1. amorphous-phase InGaZnO$_4$, O atom (bonded to 1 In, 1 Ga and 1 Zn at 1.84 to 2.13 Å) (the higher in coupling of 2 such), defect-free, melt-quenched sample 5: LAK on r²SCAN geometries (remark: such values missed their lab check; a learned potential made the glass) quadrupole coupling C_Q of ¹⁷O 3.78 MHz